Simulation summary

Ti2W10Al3Cu in Fmm2, +1.5% biaxial strain in the (001) plane; PBEsol; density of states within about 0.4 eV of the Fermi level 0.793 states/eV per atom; energy relative to the unstrained cell 10.51 meV/atom; mean in-plane stress, positive in tension 7.239 GPa
orthorhombic AgPSe in Pnma, +1.6% (001) biaxial strain; MVS; density of states within about 0.4 eV of the Fermi level 0.120 states/eV per atom
trigonal PdRu₆Sn₄ in P3m1; AM05+SOC; density of states within about 0.4 eV of the Fermi level 1.008 states/eV per atom; largest spin moment on one atom 0.072 μB; largest orbital moment on one atom, in size 0.002 μB
orthorhombic CsUTiTe₅ in Pmma, ε_biax = +2.4% in the (001) plane, all other strains zero; PBEsol; density of states within about 0.4 eV of the Fermi level 0.932 states/eV per atom; spin polarisation near the Fermi level 63.48 %; largest spin moment on one atom 1.770 μB; mean in-plane stress, positive in tension 1.451 GPa
orthorhombic AgInS in Ima2, same cell size and shape as AgAuS; PBEsol+D3(BJ); density of states within about 0.4 eV of the Fermi level 0.339 states/eV per atom
Ba2CuNi3P8 in P-4m2, -2.4% uniaxial strain along [110]; GAM; density of states within about 0.4 eV of the Fermi level 0.324 states/eV per atom; energy relative to the unstrained cell 3.721 meV/atom; uniaxial stress, positive in tension -2.674 GPa
orthorhombic MnFe₂Pd₂Ni₇ in Pmm2, +3% (001) biaxial strain; rMS-RPBEl; density of states within about 0.4 eV of the Fermi level 0.639 states/eV per atom; spin polarisation near the Fermi level -50.56 %; largest spin moment on one atom 3.662 μB
orthorhombic Ti₆W₅Co in Immm; PBEsol; density of states within about 0.4 eV of the Fermi level 1.193 states/eV per atom
trigonal HfZr₃Se₆Te₂ in P3m1, P = 1.5 GPa; r²SCAN+D3(BJ); density of states within about 0.4 eV of the Fermi level 0.188 states/eV per atom
monoclinic Cu₂Co₂Al₇ in C2/m; LDA+SOC; density of states within about 0.4 eV of the Fermi level 0.346 states/eV per atom
monoclinic Au₇In₂Ga₂ in C2/m, P = 5 GPa; PBEsol; density of states within about 0.4 eV of the Fermi level 0.275 states/eV per atom
triclinic NbWB₂ in P1̄; PBEsol (remark: doubtful: it relaxed to a cell whose proportions differ from the given one's by over 8%); density of states within about 0.4 eV of the Fermi level 0.352 states/eV per atom; energy relative to the Amm2 order 2.841 meV/atom
tetragonal CrPd₉Au₂ in I4/mmm; TPSS; density of states within about 0.4 eV of the Fermi level 1.255 states/eV per atom; spin polarisation near the Fermi level 21.18 %; largest spin moment on one atom 3.077 μB
monoclinic CrFe₃N₄ in Pc; PBEsol; density of states within about 0.4 eV of the Fermi level 0.786 states/eV per atom; spin polarisation near the Fermi level -2.42 %; largest spin moment on one atom 0.784 μB
orthorhombic TiCo₆Al₆ in Immm, +1% (001) biaxial strain; PBEsol; density of states within about 0.4 eV of the Fermi level 1.085 states/eV per atom; spin polarisation near the Fermi level -34.11 %; largest spin moment on one atom 0.709 μB; energy relative to the unstrained cell 2.220 meV/atom; mean in-plane stress, positive in tension 2.690 GPa
monoclinic Ti₄Si₅Ge₃ in Cm; revTPSS; density of states within about 0.4 eV of the Fermi level 0.313 states/eV per atom